Calculated properties

the bond-breaking step CH3CH2OH* → CH2CH2OH* + hydrogen adatom on rhodium (111) with a preadsorbed CH2CHCH2 density of 3.0 nm⁻² (in-plane cell area 1.01 nm²) was studied in RPBE//rev-vdW-DF2 (remark: the reactant is unbound in this method, so this means little), where its activation barrier from the adsorbed reactant equals 1.46 eV.